With transition-state theory on rev-vdW-DF2//r2SCAN+rVV10, we obtain for the reaction O-[C3H9Si]* + HfCp2Cl2 → O-Hf(C5H5)2Cl* + [C3H9Si]Cl (HfCp2Cl2 = dichlorobis(cyclopentadienyl)hafnium) at a full inhibitor layer of (dimethylamino)trimethylsilane (bound by SiMe3(NMe2) + H* → SiC3H9* + C2H7N; 2.8 per nm²), less one molecule per cell, on amorphous SiO2 with 4.1 OH per nm² (1.45 nm² cell, gas at 10 Pa) (remark: not checked against measurements; a higher saddle may lie on the way; one patch of a glass that a learned potential made; the slab has a lower form; with estimated vibrations) a log10 of the net rate per site in s⁻¹ at 150 °C, ignoring competing reactions of -31.0, a log10 of the net rate per site in s⁻¹ at 250 °C, ignoring competing reactions of -25.5 and a log10 of the net rate per site in s⁻¹ at 350 °C, ignoring competing reactions of -21.7.